PbPo (space group Fm-3m), (100) surface by r²SCAN+rVV10 => E_surf 0.33 J/m2
indium vanadate (space group P2_1) by r²SCAN => net spin moment 0.00 μB per atom
Zn2InCrS5 (space group P2_1/c) by r²SCAN+rVV10 => average volume per atom 20.7 Å3/atom
Ni14O13F2 (space group P-3m1) by derived from the RPA on the spins' coupling (on r²SCAN+U's orbitals) => ΔE_RPA = E(FM) − E(lowest antiparallel order) 106 meV per magnetic atom
Ga2IrO6 (space group P4_2/mnm) by HSE => calculated E_g (direct) 1.28 eV
SnGe2Si (space group P-3) by r²SCAN => density 4.86 g/cm^3, energy above the lowest-energy combination of other phases 70 meV/atom, atomisation energy per atom 3.85 eV per atom, electronic density of states at the Fermi level N(E_F) 0.15 per eV per atom
Sr4CaSi2 (space group C2/c) by r²SCAN => calculated VBM–CBM gap 0.00 eV
Li11Cr3Ti4O18 (space group C2/m) by r²SCAN+U => modulus of elasticity in shear 80 GPa, elastic modulus 197 GPa
CoInO3 (space group R3c), no spin by r²SCAN+U => average volume per atom 10.2 Å3/atom
Fe3Ga2 (space group R-3m) by r²SCAN => net spin moment 1.31 μB per atom
NaZnBi6 (space group C2/m) by r²SCAN => ΔE_f -0.09 eV per atom
BaBiMnFeO5 (space group P4/nmm) by r²SCAN+U => average volume per atom 13.7 Å3/atom